The reaction O-Ti(NMe2)3* + H2O → O-Ti(NMe2)2(OH)* + HNMe2 (co-reactant's ligand exchange; following O-H* + Ti(NMe2)4 → O-Ti(NMe2)3* + HNMe2; the grafted Ti is bonded to one O and one OH of the surface) on hydroxyl-terminated hexagonal La2O3(0001) with a surface OH density of 10.0 nm⁻² (1.20 nm² slab cell) was studied in r²SCAN+rVV10, where its Ti–O distance for the bond formed in the reaction, in the product equals 1.97 Å.